Relaxed structures from a DFT study of these cases:
- an O vacancy with added Cl near the interface of amorphous HfO2 on amorphous SiO2
- an O vacancy near the interface of amorphous HfO2 on amorphous SiO2

They can include metastable forms and reference structures, such as a clean host or a free molecule. Learned potentials proposed many of the starting structures, and made any amorphous part.

A periodic cell (ClHf40O149Si35, charge -1), relaxed in r2SCAN:
225
Lattice="11 0 0 0 11 0 0 0 24.3671" pbc="T T T"
O 7.044 3.655 0.093
Si 8.034 2.353 0.189
Hf 8.041 7.34 0.187
Hf 3.28 10.726 0.274
O 0.797 8.63 0.502
O 1.209 3.287 0.569
O 7.078 1.204 0.897
Hf 4.333 7.579 0.955
O 9.342 2.793 1.082
Hf 10.604 4.641 1.157
O 1.563 0.237 1.305
O 6.251 8 1.286
Hf 10.802 10.233 1.294
O 8.719 5.733 1.385
O 9.058 8.666 1.458
Hf 7.322 10.075 1.533
O 3.972 0.843 1.876
O 3.412 9.253 1.903
O 9.114 0.143 1.988
Hf 2.248 2.125 2.077
O 0.589 5.935 2.325
O 4.194 3.305 2.441
O 3.413 6.688 2.504
Hf 5.676 1.911 2.68
O 7.415 2.924 2.942
O 5.851 10.776 2.92
O 0.275 1.663 2.99
O 0.221 9.096 3.005
Hf 9.303 1.893 3.12
Hf 7.851 4.909 3.104
O 9.825 4.143 3.225
Hf 1.647 7.63 3.299
O 1.767 3.656 3.382
O 7.619 9.192 3.357
O 5.903 5.375 3.526
Hf 3.715 10.458 3.531
Hf 3.878 4.963 3.63
Hf 9.371 8.252 3.552
O 2.585 1.047 3.93
O 8.237 6.622 4.127
O 8.239 0.585 4.365
Hf 0.351 5.046 4.366
O 10.927 7.115 4.548
O 2.736 8.81 4.516
O 5.4 1.693 4.619
O 2.181 6.017 4.64
Hf 6.682 10.13 4.872
Hf 1.146 2.038 4.982
O 10.009 2.361 5.19
O 4.693 10.207 5.232
O 3.893 3.885 5.331
O 7.632 4.391 5.353
O 6.145 8.197 5.375
O 9.282 8.987 5.441
Hf 6.542 6.231 5.513
O 0.308 0.195 5.572
O 4.491 6.301 5.56
O 1.271 3.913 5.804
Hf 9.238 0.349 6.095
O 10.142 5.317 6.066
Hf 4.154 8.371 6.165
Hf 4.482 2.194 6.337
Hf 9.042 3.632 6.545
Hf 9.897 7.29 6.539
O 2.449 1.627 6.588
Hf 2.776 5.195 6.604
O 7.338 10.646 6.707
O 7.943 6.727 6.958
Hf 0.959 10.153 7.112
O 8.412 1.828 7.172
O 0.639 8.13 7.153
O 2.883 9.759 7.332
O 4.91 0.568 7.53
O 3.194 7.028 7.503
O 5.94 2.886 7.587
O 9.946 10.288 7.68
O 3.429 3.676 7.913
O 5.138 8.722 7.893
O 0.068 3.073 7.981
O 1.262 5.519 8.013
O 5.768 5.731 8.133
Hf 6.782 0.969 8.242
Hf 1.867 2.277 8.482
O 8.834 4.26 8.473
O 0.944 0.478 8.628
O 9.835 6.713 8.777
Hf 7.754 6.001 8.872
Hf 1.672 7.425 8.88
Hf 4.08 10.331 8.968
Hf 10.82 4.638 9.23
Hf 5.093 3.982 9.254
Hf 4.907 7.331 9.325
O 3.34 1.243 9.521
O 8.428 1.084 9.638
O 6.12 10.436 9.568
Hf 10.15 10.88 9.648
O 6.95 7.565 9.736
O 3.221 8.507 9.681
O 0.441 8.905 9.709
O 3.736 5.785 9.945
O 5.967 2.145 10.044
O 6.834 4.551 10.125
O 1.453 3.516 10.245
O 8.989 9.347 10.206
O 0.99 6.23 10.474
Hf 7.981 2.875 10.576
O 9.98 3.108 10.599
Hf 10.185 7.774 10.816
O 4.003 3.619 11.047
Hf 7.133 9.313 10.961
O 0.026 0.582 11.23
Cl 9.188 5.521 11.31
O 5.221 8.25 11.318
O 4.022 10.537 11.296
Hf 4.248 1.632 11.385
Hf 2.532 5.031 11.424
Hf 0.384 2.388 11.816
O 8.336 7.956 12.14
Si 4.307 9.251 12.237
O 7.44 10.789 12.234
O 2.428 1.789 12.356
O 7.865 2.366 12.433
O 0.102 7.936 12.521
O 5.469 1.479 12.903
O 0.935 4.252 12.879
O 3.333 5.893 13.03
O 3.003 8.688 13.017
Si 7.033 1.11 13.067
O 5.358 9.634 13.44
Si 8.112 7.584 13.71
O 0.342 1.842 13.76
Si 1.871 1.377 13.862
O 7.847 5.999 14.076
Si 10.958 7.651 14.095
O 1.995 10.815 14.086
O 9.565 4.064 14.258
Si 0.149 4.521 14.313
Si 4.183 6.031 14.386
Si 6.199 8.593 14.381
Si 2.366 9.299 14.383
O 0.23 6.12 14.477
O 5.229 7.28 14.461
O 9.444 8.044 14.542
O 7.388 0.921 14.639
O 4.937 4.602 14.592
O 2.804 2.176 14.888
O 1.056 8.527 14.883
Si 8.384 4.837 15.071
O 3.431 9.296 15.608
O 6.792 9.51 15.613
O 0.691 3.922 15.725
O 7.161 3.922 15.669
O 3.348 6.275 15.782
Si 5.555 3.961 15.948
Si 7.55 10.942 15.89
O 4.919 2.503 16.314
O 9.122 10.95 16.329
Si 3.367 2.037 16.39
O 9.114 5.477 16.372
O 0.247 1.503 16.834
O 3.048 0.547 16.909
Si 0.845 3.022 17.051
Si 3.346 9.979 17.07
O 6.805 0.457 17.233
O 5.061 4.896 17.203
Si 4.144 6.247 17.201
O 2.445 2.976 17.343
O 5.224 7.441 17.436
Si 9.97 0.721 17.476
O 4.722 9.946 17.839
Si 8.879 5.782 17.927
O 2.345 9.107 17.995
O 7.557 6.636 18.101
O 9.128 1.875 18.274
Si 6.132 10.467 18.302
O 0.105 3.587 18.392
O 3.064 6.5 18.384
O 10.131 6.614 18.5
Si 6.387 7.592 18.559
O 6.97 9.104 18.591
O 10.381 10.64 18.616
O 8.651 4.417 18.763
Si 9.661 3.201 19.046
Si 2.565 7.902 19.067
O 5.929 0.281 19.663
O 1.166 7.624 19.755
Si 10.622 7.261 19.886
O 5.867 7.131 20.031
Si 9.895 10.243 20.112
O 3.602 8.383 20.235
O 9.833 8.635 20.238
O 8.433 10.829 20.457
O 9.691 2.974 20.666
Si 7.037 0.565 20.779
O 7.229 2.156 20.843
O 10.417 6.185 21.089
Si 4.722 7.574 21.093
O 10.947 10.901 21.156
Si 8.398 2.921 21.65
O 3.969 6.292 21.738
O 7.834 4.378 22.054
O 6.421 0.037 22.162
O 5.444 8.545 22.198
Si 0.442 0.309 22.63
O 0.994 1.852 22.617
O 1.032 7.492 22.558
O 5.214 4.216 22.688
Si 10.653 6.573 22.652
O 2.614 4.095 22.78
Si 3.89 5.138 22.896
O 8.615 2.09 23.043
O 1.746 10.257 22.955
Si 6.144 9.74 23.053
Si 6.692 4.631 23.191
O 9.418 7.438 23.175
Si 1.971 2.798 23.529
Si 1.62 8.632 23.505
O 6.736 6.163 23.616
O 10.811 5.329 23.683
O 7.501 9.321 23.841
O 10.426 10.961 23.803
O 3.201 8.567 23.855
O 3.077 1.778 24.143
O 3.925 5.898 24.315
O 5.223 10.228 24.303

A periodic cell (ClHf40O149Si35, net moment 1 μB), relaxed in r2SCAN:
225
Lattice="11 0 0 0 11 0 0 0 24.3671" pbc="T T T"
O 7.048 3.675 0.086
Si 8.005 2.356 0.195
Hf 8.067 7.339 0.171
Hf 3.327 10.761 0.213
O 0.811 8.728 0.548
O 1.236 3.273 0.554
O 7.03 1.238 0.926
Hf 4.35 7.612 0.897
O 9.325 2.785 1.081
Hf 10.614 4.606 1.156
O 6.27 7.99 1.246
O 1.647 0.268 1.26
O 9.056 8.687 1.436
Hf 10.834 10.376 1.375
O 8.738 5.783 1.464
Hf 7.286 10.06 1.499
O 4.003 0.882 1.852
O 3.444 9.276 1.869
O 9.031 0.134 1.981
Hf 2.252 2.108 2.057
O 0.639 5.884 2.299
O 4.175 3.362 2.489
O 3.45 6.699 2.455
Hf 5.67 1.941 2.674
O 0.185 1.409 2.922
O 5.847 10.777 2.922
O 7.394 2.988 2.971
O 0.223 9.116 3.006
Hf 9.255 1.872 3.111
O 9.832 4.112 3.232
Hf 7.91 4.954 3.19
Hf 1.643 7.619 3.229
O 7.571 9.135 3.329
O 1.541 3.48 3.387
Hf 9.36 8.263 3.47
Hf 3.737 10.454 3.49
Hf 4.018 5.07 3.642
O 5.984 5.472 3.599
O 2.565 1.013 3.905
Hf 0.384 4.993 4.344
O 8.345 6.635 4.297
O 8.2 0.573 4.37
O 10.941 7.098 4.467
O 2.773 8.758 4.462
O 5.381 1.677 4.609
O 2.208 5.972 4.58
Hf 6.677 10.098 4.854
Hf 1.125 1.976 4.963
O 10.004 2.323 5.174
O 4.688 10.186 5.218
O 3.901 3.867 5.288
O 7.654 4.406 5.436
O 6.149 8.166 5.423
O 9.3 9.05 5.362
O 4.495 6.277 5.544
O 0.291 0.155 5.651
Hf 6.566 6.209 5.685
O 1.296 3.869 5.807
Hf 9.215 0.316 6.084
O 10.188 5.29 6.061
Hf 4.143 8.363 6.108
Hf 4.468 2.182 6.311
Hf 9.881 7.29 6.341
Hf 2.793 5.151 6.55
O 2.435 1.611 6.58
Hf 9.087 3.604 6.578
O 7.315 10.629 6.702
O 8.033 6.804 7.044
O 0.574 8.069 7.115
O 8.404 1.811 7.172
Hf 0.869 10.113 7.209
O 2.807 9.721 7.337
O 4.91 0.55 7.521
O 3.217 7.007 7.453
O 5.94 2.872 7.551
O 9.838 10.252 7.746
O 3.442 3.667 7.883
O 5.104 8.759 7.871
O 0.009 3.075 7.964
O 1.321 5.487 8.02
O 5.857 5.774 8.031
Hf 6.776 0.961 8.224
Hf 1.842 2.26 8.45
O 8.812 4.267 8.499
O 0.855 0.502 8.664
Hf 1.709 7.395 8.766
Hf 4.043 10.322 8.921
Hf 7.822 6.072 8.954
O 9.902 6.614 8.951
Hf 5.114 3.982 9.193
Hf 10.834 4.641 9.186
Hf 4.921 7.344 9.275
O 3.324 1.269 9.448
O 8.448 1.108 9.643
O 0.476 8.951 9.61
O 6.12 10.438 9.62
O 6.929 7.649 9.741
O 3.209 8.465 9.652
Hf 10.072 10.804 9.714
O 3.791 5.767 9.895
O 5.967 2.172 10.001
O 6.831 4.597 10.103
O 1.425 3.528 10.223
Hf 7.982 2.927 10.518
O 1.052 6.28 10.497
O 9.031 9.237 10.597
O 9.904 3.543 10.784
Hf 10.429 7.715 10.791
O 4.001 3.609 10.983
Hf 7.041 9.342 11.043
O 10.884 0.774 11.171
O 3.868 10.544 11.174
Hf 4.203 1.636 11.333
O 5.144 8.27 11.273
Hf 2.595 5.031 11.4
Cl 8.745 6.097 11.594
Hf 0.325 2.531 11.825
Si 4.145 9.257 12.109
O 7.393 10.894 12.203
O 2.389 1.809 12.309
O 7.824 2.478 12.382
O 0.011 7.964 12.62
O 5.425 1.546 12.853
O 1.001 4.294 12.909
O 2.884 8.661 12.928
Si 7 1.227 13.021
O 3.434 5.846 13
O 7.336 8.278 13.192
O 5.157 9.768 13.3
O 0.33 1.891 13.737
Si 1.844 1.374 13.813
O 1.915 10.798 14.004
Si 10.986 7.61 14.184
Si 6.05 8.763 14.192
O 9.628 3.975 14.297
O 7.861 5.839 14.335
O 5.225 7.373 14.332
Si 2.343 9.301 14.333
Si 0.205 4.48 14.355
Si 4.282 6.035 14.353
O 0.244 6.08 14.531
Si 8.052 7.427 14.469
O 7.401 1.087 14.588
O 5.117 4.655 14.601
O 9.516 7.998 14.756
O 2.79 2.127 14.861
O 1.097 8.495 14.929
Si 8.463 4.621 15.226
O 6.757 9.666 15.355
O 3.463 9.32 15.506
O 3.442 6.256 15.742
Si 7.54 0.05 15.795
O 7.215 3.743 15.796
O 0.752 3.899 15.763
Si 5.599 3.908 15.967
O 4.906 2.466 16.252
O 9.101 10.993 16.274
Si 3.362 1.994 16.362
O 9.237 5.246 16.502
O 0.244 1.481 16.834
O 3.058 0.504 16.883
Si 3.376 9.939 17.003
Si 0.866 2.983 17.087
O 6.782 0.464 17.16
O 5.078 4.826 17.219
Si 4.197 6.199 17.186
O 2.468 2.916 17.353
O 5.294 7.377 17.392
Si 9.949 0.716 17.463
O 4.77 9.879 17.734
O 2.385 9.048 17.916
Si 8.95 5.713 18.015
O 7.629 6.589 18.049
Si 6.161 10.432 18.222
O 9.117 1.878 18.263
O 3.105 6.468 18.349
O 0.13 3.534 18.436
O 10.191 6.591 18.527
Si 6.463 7.565 18.501
O 7.042 9.083 18.453
O 10.341 10.627 18.604
O 8.699 4.407 18.924
Si 2.617 7.878 19.026
Si 9.688 3.15 19.102
O 5.941 0.214 19.599
O 1.234 7.623 19.755
Si 10.692 7.252 19.905
O 5.958 7.162 19.994
Si 9.892 10.228 20.116
O 3.679 8.38 20.159
O 9.892 8.621 20.246
O 8.408 10.759 20.455
Si 7.019 0.519 20.742
O 9.713 2.857 20.71
O 7.226 2.107 20.81
Si 4.777 7.566 21.039
O 10.493 6.175 21.105
O 10.907 10.921 21.175
Si 8.385 2.855 21.652
O 4.011 6.278 21.654
O 7.848 4.327 22.032
O 6.369 0.013 22.121
O 5.456 8.513 22.192
Si 0.435 0.344 22.637
O 1.005 1.88 22.594
O 1.052 7.5 22.62
O 5.229 4.22 22.666
Si 10.683 6.571 22.671
O 2.624 4.123 22.755
Si 3.911 5.155 22.843
O 1.737 10.289 22.94
Si 6.163 9.716 23.027
O 8.56 2.034 23.055
Si 6.712 4.626 23.163
O 9.443 7.44 23.163
Si 2 2.813 23.495
Si 1.606 8.684 23.536
O 6.789 6.159 23.574
O 10.803 5.321 23.702
O 3.203 8.624 23.832
O 7.53 9.317 23.802
O 10.458 0.035 23.857
O 3.126 1.795 24.077
O 3.946 5.947 24.244
O 5.277 10.199 24.316

A periodic cell (ClHf40O149Si35, charge +1), relaxed in r2SCAN:
225
Lattice="11 0 0 0 11 0 0 0 24.3671" pbc="T T T"
O 7.044 3.711 0.098
Hf 8.073 7.369 0.142
Si 7.993 2.386 0.203
Hf 3.339 10.779 0.21
O 1.245 3.28 0.558
O 0.834 8.75 0.562
O 7.02 1.272 0.945
Hf 4.371 7.627 0.889
O 9.322 2.815 1.08
Hf 10.641 4.616 1.145
O 6.287 8.016 1.238
O 1.668 0.287 1.263
O 9.067 8.736 1.394
Hf 10.845 10.418 1.363
O 8.761 5.836 1.467
Hf 7.278 10.089 1.472
O 4.013 0.899 1.859
O 3.433 9.278 1.881
O 9.032 0.161 1.969
Hf 2.269 2.122 2.053
O 0.686 5.889 2.275
O 4.193 3.385 2.505
O 3.48 6.716 2.457
Hf 5.68 1.961 2.681
O 0.192 1.423 2.907
O 5.843 10.792 2.921
O 7.399 3.026 2.969
O 0.233 9.157 2.991
Hf 9.262 1.892 3.09
O 9.847 4.138 3.224
Hf 7.936 4.979 3.163
Hf 1.669 7.659 3.183
O 7.572 9.158 3.299
O 1.554 3.486 3.392
Hf 9.367 8.302 3.389
Hf 3.74 10.466 3.489
Hf 4.037 5.099 3.645
O 6.012 5.515 3.596
O 2.577 1.03 3.912
Hf 0.42 5.012 4.311
O 8.37 6.677 4.296
O 8.192 0.608 4.353
O 10.954 7.125 4.391
O 2.771 8.765 4.471
O 5.399 1.687 4.624
O 2.229 5.992 4.576
Hf 6.684 10.127 4.828
Hf 1.136 1.988 4.96
O 10.017 2.321 5.154
O 4.691 10.192 5.219
O 3.909 3.886 5.302
O 9.31 9.109 5.295
O 7.666 4.434 5.423
O 6.173 8.196 5.42
O 4.524 6.292 5.541
Hf 6.586 6.243 5.624
O 0.304 0.167 5.653
O 1.296 3.882 5.81
O 10.208 5.314 6.009
Hf 9.221 0.345 6.058
Hf 4.161 8.369 6.103
Hf 9.864 7.323 6.186
Hf 4.469 2.196 6.309
Hf 9.111 3.625 6.53
O 2.441 1.631 6.595
Hf 2.785 5.15 6.55
O 7.319 10.654 6.684
O 8.077 6.817 7.027
O 0.477 8.049 7.147
O 8.406 1.84 7.15
Hf 0.849 10.101 7.2
O 3.204 7.008 7.424
O 2.786 9.685 7.365
O 4.901 0.557 7.522
O 5.933 2.884 7.567
O 9.828 10.29 7.743
O 3.438 3.691 7.92
O 5.112 8.737 7.885
O 0.026 3.056 7.992
O 1.278 5.522 8.026
O 5.834 5.774 8.067
Hf 6.785 0.98 8.192
O 8.842 4.29 8.427
Hf 1.849 2.254 8.465
O 0.879 0.478 8.663
Hf 1.746 7.416 8.745
Hf 7.788 6.023 8.878
Hf 4.042 10.334 8.927
Hf 5.126 3.998 9.211
Hf 10.839 4.633 9.207
Hf 4.946 7.362 9.328
O 9.767 6.502 9.357
O 3.327 1.27 9.48
O 8.437 1.097 9.634
O 0.498 8.966 9.604
O 6.131 10.434 9.574
O 3.235 8.475 9.672
Hf 10.086 10.829 9.704
O 6.979 7.565 9.842
O 3.813 5.792 9.916
O 5.969 2.185 10.027
O 6.902 4.6 10.148
O 1.401 3.563 10.262
O 1.12 6.332 10.499
Hf 7.962 2.875 10.572
O 9.078 9.248 10.643
O 9.839 3.659 10.839
Hf 10.518 7.766 10.819
O 4.006 3.639 10.985
Hf 7.056 9.366 10.973
O 10.849 0.884 11.129
O 3.898 10.574 11.218
O 5.17 8.329 11.305
Hf 4.18 1.667 11.366
Hf 2.606 5.068 11.418
Hf 0.286 2.612 11.866
Cl 8.889 6.099 12.112
Si 4.175 9.301 12.168
O 7.343 10.863 12.189
O 2.365 1.902 12.329
O 7.84 2.417 12.436
O 0.19 7.959 12.628
O 5.415 1.553 12.877
O 0.929 4.37 12.956
O 3.451 5.862 13.022
O 2.915 8.687 12.978
Si 6.975 1.176 13.053
O 7.265 8.217 13.137
O 5.17 9.78 13.394
O 0.302 1.909 13.749
Si 1.831 1.433 13.831
Si 8.311 7.169 13.799
O 1.974 10.857 13.972
Si 0.059 7.66 14.198
Si 6.058 8.721 14.209
O 9.548 4.185 14.323
Si 0.169 4.57 14.419
Si 4.28 6.028 14.394
O 5.268 7.34 14.398
Si 2.355 9.365 14.362
O 9.483 7.96 14.531
O 7.373 0.927 14.598
O 5.088 4.634 14.64
O 7.675 6.019 14.692
O 0.33 6.16 14.655
O 2.766 2.176 14.893
O 1.058 8.636 14.972
Si 8.402 4.703 15.365
O 6.931 9.424 15.377
O 3.458 9.345 15.542
O 0.68 3.889 15.786
O 3.423 6.272 15.764
Si 7.59 10.897 15.8
O 7.186 3.752 15.861
Si 5.563 3.904 16.021
O 4.888 2.455 16.298
O 9.142 10.941 16.287
Si 3.335 2.012 16.395
O 9.259 5.206 16.621
O 3.028 0.52 16.905
O 0.236 1.477 16.86
Si 3.351 9.959 17.042
O 6.783 0.346 17.115
Si 0.836 2.987 17.117
Si 4.16 6.208 17.22
O 5.024 4.825 17.259
O 2.439 2.944 17.372
O 5.271 7.371 17.432
Si 9.945 0.705 17.486
O 4.741 9.876 17.776
O 2.35 9.07 17.939
Si 8.935 5.71 18.113
O 7.595 6.555 18.094
Si 6.149 10.401 18.245
O 9.098 1.874 18.267
O 3.058 6.489 18.369
O 0.109 3.528 18.469
Si 6.436 7.536 18.549
O 7.012 9.054 18.524
O 10.164 6.625 18.577
O 10.323 10.624 18.634
O 8.693 4.404 19.023
Si 9.673 3.13 19.136
Si 2.593 7.905 19.051
O 5.954 0.261 19.574
O 1.215 7.673 19.794
Si 10.679 7.284 19.946
O 5.929 7.126 20.036
Si 9.876 10.242 20.149
O 3.672 8.399 20.17
O 9.863 8.637 20.303
O 8.4 10.79 20.494
Si 7.003 0.549 20.746
O 9.714 2.81 20.738
O 7.205 2.136 20.829
O 10.504 6.182 21.126
Si 4.752 7.574 21.062
O 10.918 10.933 21.181
Si 8.382 2.856 21.669
O 3.968 6.301 21.68
O 6.319 0.031 22.107
O 7.873 4.338 22.05
O 5.44 8.521 22.21
Si 0.452 0.362 22.633
O 1.025 1.895 22.59
O 1.079 7.508 22.637
O 5.239 4.248 22.654
Si 10.708 6.585 22.682
O 2.631 4.138 22.769
Si 3.914 5.168 22.855
O 1.752 10.305 22.948
Si 6.153 9.734 23.02
O 8.537 2.032 23.073
Si 6.72 4.649 23.158
O 9.476 7.464 23.174
Si 2.013 2.825 23.496
Si 1.622 8.7 23.544
O 6.799 6.185 23.56
O 10.821 5.328 23.703
O 3.221 8.645 23.838
O 7.533 9.344 23.776
O 10.473 0.065 23.854
O 3.141 1.812 24.086
O 3.968 5.952 24.262
O 5.294 10.216 24.335

A periodic cell (ClHf40O149Si35, charge +1), relaxed in r2SCAN:
225
Lattice="11 0 0 0 11 0 0 0 24.3671" pbc="T T T"
O 7.045 3.653 0.113
Hf 8.055 7.347 0.14
Si 8.029 2.344 0.192
Hf 3.27 10.72 0.261
O 0.812 8.621 0.492
O 1.209 3.285 0.574
O 7.067 1.2 0.91
Hf 4.353 7.585 0.933
O 9.348 2.794 1.071
Hf 10.615 4.649 1.144
O 1.555 0.237 1.327
O 8.737 5.729 1.329
O 6.274 8.011 1.283
Hf 10.799 10.223 1.253
O 9.065 8.667 1.447
Hf 7.328 10.064 1.514
O 3.961 0.836 1.873
O 3.389 9.237 1.906
O 9.133 0.157 1.989
Hf 2.249 2.131 2.068
O 0.581 5.965 2.336
O 4.203 3.297 2.406
O 3.421 6.681 2.481
Hf 5.69 1.901 2.602
O 7.421 2.926 2.919
O 5.852 10.769 2.885
O 0.299 1.716 3.021
Hf 7.838 4.91 3.009
O 0.236 9.106 2.99
Hf 9.318 1.908 3.105
O 9.819 4.167 3.22
Hf 1.678 7.648 3.255
O 1.813 3.701 3.38
O 7.667 9.248 3.374
O 5.888 5.415 3.457
Hf 9.401 8.281 3.532
Hf 3.696 10.468 3.513
Hf 3.854 4.941 3.579
O 2.615 1.093 3.967
O 8.25 6.642 4.039
Hf 0.36 5.08 4.349
O 8.271 0.62 4.393
O 2.736 8.816 4.513
O 5.458 1.673 4.569
O 2.206 6.039 4.633
O 10.943 7.146 4.579
Hf 6.682 10.211 4.835
Hf 1.143 2.076 4.99
O 10.004 2.398 5.201
O 4.686 10.243 5.205
O 3.911 3.914 5.329
O 7.57 4.429 5.274
O 6.153 8.271 5.33
Hf 6.566 6.316 5.363
O 9.33 8.983 5.474
O 0.304 0.237 5.615
O 4.544 6.325 5.631
O 1.273 3.95 5.822
O 10.129 5.331 6.036
Hf 9.255 0.41 6.129
Hf 4.158 8.403 6.132
Hf 4.471 2.166 6.219
Hf 8.956 3.694 6.453
Hf 9.888 7.311 6.509
O 2.451 1.664 6.609
Hf 2.789 5.227 6.6
O 7.372 10.654 6.702
O 7.899 6.681 6.956
Hf 0.967 10.129 7.104
O 8.411 1.882 7.2
O 2.9 9.824 7.206
O 0.569 8.132 7.311
O 4.935 0.588 7.463
O 5.941 2.855 7.494
O 3.162 7.077 7.521
O 9.95 10.352 7.777
O 3.396 3.74 7.94
O 5.102 8.771 7.878
O 0.061 2.981 8.051
O 1.237 5.552 8.064
Hf 6.804 0.956 8.19
O 8.885 4.377 8.348
O 5.597 5.728 8.387
Hf 1.876 2.256 8.501
O 1.099 0.337 8.709
Hf 7.653 6.003 8.899
Hf 4.013 10.439 8.88
O 9.723 6.721 8.964
Hf 1.726 7.372 9.008
Hf 5.148 3.824 9.138
Hf 10.796 4.602 9.158
Hf 4.819 7.43 9.313
O 3.442 1.398 9.493
O 6.081 10.454 9.512
O 3.152 8.716 9.622
O 8.469 0.971 9.654
O 6.872 7.679 9.672
Hf 10.217 10.709 9.749
O 0.415 8.844 9.927
O 6.949 4.349 9.952
O 5.986 2.075 10.05
O 3.287 6.205 10.055
O 1.405 3.561 10.285
Hf 8.011 2.728 10.594
O 0.757 6.21 10.647
O 9.007 9.247 10.648
O 9.84 3.59 10.794
Hf 10.182 7.554 10.781
O 4.057 3.778 10.932
Hf 7.006 9.412 10.897
O 10.913 0.91 11.101
O 5.151 8.367 11.299
O 3.969 10.683 11.278
Hf 4.229 1.754 11.405
Hf 2.538 5.061 11.483
Cl 8.325 6.005 11.525
Hf 0.288 2.636 11.872
Si 4.194 9.362 12.171
O 7.203 10.895 12.163
O 2.407 2.031 12.328
O 7.88 2.388 12.487
O 2.874 8.719 12.871
O 5.411 1.664 12.961
O 0.987 4.401 13.01
O 3.457 5.9 13.034
O 10.053 7.522 12.972
Si 6.95 1.19 13.091
O 7.427 8.346 13.187
O 5.152 9.741 13.46
Si 1.903 1.513 13.821
O 0.352 1.899 13.753
Si 8.556 7.379 13.84
O 2.165 10.947 13.92
Si 6.134 8.712 14.212
Si 2.324 9.406 14.245
O 9.668 4.183 14.282
O 7.879 6.014 14.346
Si 4.329 6.041 14.373
O 5.38 7.306 14.379
Si 0.256 4.591 14.476
Si 10.845 7.625 14.497
O 7.367 0.899 14.621
O 5.098 4.624 14.594
O 0.87 8.81 14.583
O 0.456 6.194 14.784
O 2.808 2.275 14.893
Si 8.458 4.755 15.219
O 9.39 7.937 15.159
O 6.925 9.429 15.431
O 3.277 9.209 15.523
O 7.232 3.823 15.734
O 3.481 6.288 15.749
O 0.74 3.894 15.842
Si 7.626 10.883 15.827
Si 5.612 3.91 15.962
O 9.199 10.951 16.241
O 4.962 2.449 16.271
Si 3.404 2.011 16.372
O 9.241 5.292 16.514
O 3.071 0.492 16.784
O 0.302 1.457 16.864
Si 3.352 9.926 16.981
Si 0.909 2.957 17.149
O 6.891 0.334 17.184
O 5.074 4.816 17.214
Si 4.194 6.192 17.21
O 2.513 2.896 17.402
Si 9.99 0.694 17.46
O 5.288 7.354 17.471
O 4.801 9.873 17.598
Si 8.96 5.718 18.038
O 2.399 9.086 17.975
O 7.621 6.557 18.115
O 9.15 1.862 18.244
Si 6.153 10.375 18.237
O 3.067 6.466 18.342
O 0.173 3.496 18.497
O 10.206 6.606 18.519
Si 6.447 7.503 18.593
O 6.986 9.029 18.588
O 10.344 10.591 18.594
O 8.736 4.389 18.918
Si 2.619 7.878 19.049
Si 9.707 3.123 19.112
O 5.907 0.216 19.576
O 1.227 7.644 19.769
Si 10.687 7.259 19.907
O 5.943 7.055 20.071
Si 9.88 10.219 20.106
O 3.7 8.347 20.176
O 9.867 8.614 20.258
O 8.403 10.778 20.436
Si 6.994 0.511 20.722
O 9.696 2.827 20.717
O 7.198 2.101 20.812
O 10.471 6.164 21.088
Si 4.767 7.524 21.09
O 10.932 10.908 21.134
Si 8.366 2.837 21.65
O 3.969 6.263 21.72
O 7.836 4.309 22.052
O 6.352 10.99 22.098
O 5.452 8.487 22.224
O 1.065 7.485 22.548
Si 0.439 0.311 22.603
O 0.993 1.852 22.612
Si 10.689 6.564 22.646
O 5.219 4.197 22.698
O 2.617 4.092 22.79
Si 3.898 5.125 22.892
O 1.744 10.259 22.945
Si 6.13 9.722 23.038
O 8.557 2.017 23.052
Si 6.703 4.607 23.184
O 9.454 7.437 23.16
Si 1.968 2.795 23.525
Si 1.633 8.631 23.491
O 6.768 6.146 23.591
O 10.848 5.329 23.684
O 3.212 8.579 23.849
O 7.505 9.333 23.82
O 10.427 10.957 23.782
O 3.065 1.772 24.154
O 3.949 5.907 24.302
O 5.22 10.218 24.3
